Crystal; Case; Theory; Offset ΔQ of the potential energy curve minima for charge states +3 and +2 [amu^½ Å]; Maximum atomic displacement between charge states +3 and +2 [Å]
monoclinic hafnium(IV) oxide; point defect N_{i}, net magnetization 0 μB (q = +3), 1 μB (q = +2); HISS; 2.73; 0.15